Computed values

Q: What does r2SCAN+U give for AgCu2MgO2(SeO4)2 (P1)?
A: The Bader volume averaged over Ag sites is 20.3 Å^3, the Bader volume averaged over Cu sites is 10.0 Å^3, the Bader volume averaged over Mg sites is 5.1 Å^3, the Bader volume averaged over Se sites is 8.4 Å^3 and the Bader volume averaged over O sites is 15.2 Å^3.

Task: estimate the r2SCAN result for Ge2InLa4 (I-42d).
Answer: Bader volume averaged over La sites 25.9 Å^3, Bader volume averaged over In sites 40.1 Å^3 and Bader volume averaged over Ge sites 36.1 Å^3